We ran r2SCAN+rVV10 on a surface Ru atom (bonded to H and 12 Ru; 2.1 Å below the adsorbate-free surface's top heavy atom; one of 3 alike) beside intact adsorbed SiH2(NHtBu)2 on Ru(0001), with a full layer of H in fcc hollows (coverage 0.63 per nm²) (remark: at best metastable, as a reacted form is lower) and found that its Ru–H bond length is 2.04 Å, its Ru-Ru bond length (min) is 2.63 Å and its maximum bond distance r_max(Ru–Ru) is 2.84 Å.